SrSc2Si3O10 [P2_1/m, no. 11] by r2SCAN meta-GGA -> C11 214 GPa, C12 76.6 GPa, C13 77.4 GPa, C22 171 GPa, C23 68.0 GPa, C33 234 GPa